Task: estimate the binary-encounter-Bethe (BEB) theory on Hartree-Fock orbitals with an ωB97M-V threshold result for gaseous RhH(CO)3 (name: tricarbonylhydridorhodium) (remark: not checked against measurements; Hartree-Fock's electronic state may differ from DFT's).
Answer: Maxwellian-averaged ionization rate coefficient at an electron temperature of 2 eV 3.4e-16 m³/s, Maxwellian-averaged ionization rate coefficient at an electron temperature of 3 eV 2.4e-15 m³/s, Maxwellian-averaged ionization rate coefficient at an electron temperature of 5 eV 1.5e-14 m³/s and Maxwellian-averaged ionization rate coefficient at an electron temperature of 10 eV 7.9e-14 m³/s

Q: What does binary-encounter-Bethe (BEB) theory on Hartree-Fock orbitals with an ωB97M-V threshold give for gaseous GaMe2(OH2) (name: aquadimethylgallium) (remark: not checked against measurements)?
A: The Maxwellian-averaged ionization rate coefficient at an electron temperature of 2 eV is 1.1e-15 m³/s, the Maxwellian-averaged ionization rate coefficient at an electron temperature of 3 eV is 5e-15 m³/s, the Maxwellian-averaged ionization rate coefficient at an electron temperature of 5 eV is 2.2e-14 m³/s and the Maxwellian-averaged ionization rate coefficient at an electron temperature of 10 eV is 9.3e-14 m³/s.